{"formula": "orthorhombic YLa₂Te₄", "sg": "Imma", "xc": "r2SCAN+rVV10", "mean Bader basin volume V_Bader of La [Å³]": 23.8, "mean Bader basin volume V_Bader of Y [Å³]": 17.0, "mean Bader basin volume V_Bader of Te [Å³]": 46.1}
{"formula": "orthorhombic CuCaBaGeSi₂", "sg": "Fmmm", "xc": "r²SCAN", "real part ε_1 of the complex permittivity for 633 nm light": 11, "dielectric loss factor ε″ at 633 nm wavelength": 15}